Crystal  Symmetry  Method  Result  measured
C22H34Al2N2  P-1, #2  r²SCAN+rVV10 shifted to the HSE06 gap  refractive index at 589 nm in a direction 8° from the a axis 1.56; refractive index at 589 nm for light polarized along b 1.76; RI at 589 nm (close to the ab-plane normal) 1.93  -
Bi2MnTiO6  R3, #146  r²SCAN+U shifted to the HSE06 gap  n(E ⊥ c) at 589 nm 2.56; real part of the refractive index for E ∥ c at 589 nm 2.43  -
Cs2NdTbTe4  P-3m1  r²SCAN+rVV10 shifted to the HSE06 gap  n(E ⊥ c) at 589 nm 2.86; real part of the refractive index for E ∥ c at 589 nm 2.64  -
monoclinic PrSc3(BO3)4  -  r²SCAN shifted to the HSE06 gap  589 nm refractive index for polarization 30° off the c-axis 1.77; refractive index at 589 nm for light polarized along b 1.84; refractive index at 589 nm in a direction 46° from the a axis 1.84  -
TlPrMo2O8  Pbcn, #60  r²SCAN shifted to the HSE06 gap  refractive index along the a axis at 589 nm 2.10; refractive index at 589 nm for light polarized along b 2.13; real part of the refractive index for E ∥ c at 589 nm 2.09  -
LiGa(CO3)2  R-3, #148  r²SCAN shifted to the HSE06 gap  n(E ⊥ c) at 589 nm 1.80; real part of the refractive index for E ∥ c at 589 nm 1.58  -
Sr2La6Cu3IrO16  C2/m, #12  r²SCAN shifted to the HSE06 gap  index of refraction for 589 nm light polarized perpendicular to the bc-plane 2.23; real part of the refractive index for E ∥ c at 589 nm 2.89; refractive index at 589 nm for light polarized along b 2.93  -
LaBi2TaO7  Imma  r²SCAN shifted to the HSE06 gap  refractive index along the a axis at 589 nm 2.48; refractive index at 589 nm for light polarized along b 2.45; real part of the refractive index for E ∥ c at 589 nm 2.41  -
Cs2ZnPo2  Ibam  r²SCAN+rVV10 shifted to the HSE06 gap  refractive index along the a axis at 589 nm 2.58; refractive index at 589 nm for light polarized along b 2.61; real part of the refractive index for E ∥ c at 589 nm 2.76  -
C7H6N4S  P-1, #2  r²SCAN+rVV10 shifted to the HSE06 gap  refractive index at 589 nm in a direction 31° from the a axis 1.56; refractive index for 589 nm light polarised at an angle of 13° to the b-axis 2.07; 589 nm refractive index for polarization 24° off the c-axis 2.39  -
CuCoPtS4  Imma, #74  r²SCAN shifted to the HSE06 gap  refractive index along the a axis at 589 nm 4.78; refractive index at 589 nm for light polarized along b 4.84; real part of the refractive index for E ∥ c at 589 nm 4.97  -
C12H22N4O10  P-1, #2  r²SCAN+rVV10 shifted to the HSE06 gap  refractive index for 589 nm light polarised at an angle of 19° to the b-axis 1.54; RI at 589 nm (almost normal to the bc plane) 1.63; 589 nm refractive index for polarization 20° off the c-axis 1.70  -
Sn2OF2  C2/m, #12  r²SCAN+rVV10 shifted to the HSE06 gap  RI at 589 nm (close to the ab-plane normal) 2.23; refractive index at 589 nm for light polarized along b 2.28; refractive index at 589 nm in a direction 9° from the a axis 2.28  -
zabuyelite (Li2CO3)  C2/c, #15  r²SCAN shifted to the HSE06 gap  589 nm refractive index for polarization 4° off the c-axis 1.44; RI at 589 nm (almost normal to the bc plane) 1.60; refractive index at 589 nm for light polarized along b 1.61  refractive index 1.43 (monoclinic, at 589 nm, lower of two listed values)
C15H11ClO  P-1, #2  r²SCAN+rVV10 shifted to the HSE06 gap  index of refraction at 589 nm for light polarized almost perpendicular to the ac-plane 1.61; refractive index at 589 nm in a direction 21° from the a axis 1.95; 589 nm refractive index for polarization 22° off the c-axis 2.41  -
C12H9ClN4O3  Cc, #9  r²SCAN+rVV10 shifted to the HSE06 gap  589 nm refractive index for polarization 39° off the c-axis 1.78; refractive index at 589 nm in a direction 33° from the a axis 2.10; refractive index at 589 nm for light polarized along b 2.14  -
LiSr2CuP2  P-6m2, #187  r²SCAN shifted to the HSE06 gap  n(E ⊥ c) at 589 nm 3.69; real part of the refractive index for E ∥ c at 589 nm 3.33  -
Ca4Bi2S  I4/mmm, #139  r²SCAN shifted to the HSE06 gap+SOC  n(E ⊥ c) at 589 nm 3.67; real part of the refractive index for E ∥ c at 589 nm 3.50  -
Ba6La2Al4O15  P2/c, #13  r²SCAN shifted to the HSE06 gap  refractive index at 589 nm for light polarized along b 1.86; refractive index at 589 nm in a direction 30° from the a axis 1.86; 589 nm refractive index for polarization 29° off the c-axis 1.88  -
C14H10N2O  P2_1, #4  r²SCAN+rVV10 shifted to the HSE06 gap  589 nm refractive index for polarization 34° off the c-axis 2.03; refractive index at 589 nm for light polarized along b 2.03; refractive index at 589 nm in a direction 32° from the a axis 2.15  -
CoMnO4  Pmc2_1, #26  r²SCAN+U+rVV10 shifted to the HSE06 gap  refractive index along the a axis at 589 nm 3.14; refractive index at 589 nm for light polarized along b 3.13; real part of the refractive index for E ∥ c at 589 nm 2.44  -
Cs2GeCl4  I4/mmm, #139  r²SCAN+rVV10 shifted to the HSE06 gap  n(E ⊥ c) at 589 nm 2.65; real part of the refractive index for E ∥ c at 589 nm 1.91  -
Gd2GeAt2  R-3m, #166  r²SCAN+rVV10 shifted to the HSE06 gap  n(E ⊥ c) at 589 nm 2.29; real part of the refractive index for E ∥ c at 589 nm 3.56  -
Cs2PaOCl5  I4mm, #107  r²SCAN+rVV10 shifted to the HSE06 gap  n(E ⊥ c) at 589 nm 1.72; real part of the refractive index for E ∥ c at 589 nm 1.73  -